When GaAuYLi (#216) is calculated with WC, the formation energy is -0.61 eV/atom.
When RuMoTaHf (#99) is calculated with r2SCAN, the e-ph resistivity at 300 K (I ∥ ab) is 14.67 micro-ohm cm, the phonon contribution to the c-axis resistivity at 300 K is 19.43 micro-ohm cm, the λe-ph is 0.619 and the mean free path of electrons at 300 K is 7.707 nm.
When Be2Na2PAs (#187) is calculated with HSE06, the calculated band-gap energy is 1.93 eV.
When AuRu2Sc3 (#123) is calculated with r2SCAN+SOC, the mean atomic volume is 17.2 Å^3/atom.
We ran PBEsol on LuTeCl (#129) and found that its volumetric mass density is 8.002 g/cc, its mean nearest-neighbour distance is 2.904 angstrom, its cell parameter a is 4.239 angstrom, its c is 7.806 angstrom and its mean Lu-site bond distance (CN = 9) is 3.001 angstrom.
When Rb2K3AuO2Te (Pmm2) (on the lattice of Rb2K3AgO2Te) is calculated with PBEsol (remark: without LO-TO splitting), the highest Γ-point phonon frequency is 584 cm-1.
When Zn3Hg2CdTe6 (#156) is calculated with r2SCAN, the formation energy is -0.42 eV/atom.
We ran MACE-MPA-0 (machine-learned potential) on Sr2As2O2Te2Se (#12) and found that its Voigt–Reuss–Hill shear modulus is 14.94 GPa, its Young's modulus E in the Hill approximation is 38.59 GPa, its frequency of the highest optical mode at Γ in the computed cell is 654.6 cm-1, its VRH Poisson's ratio is 0.292, its speed of sound (longitudinal, polycrystalline) is 3.150 km s⁻¹ and its aggregate shear-wave velocity VS is 1.707 km s⁻¹.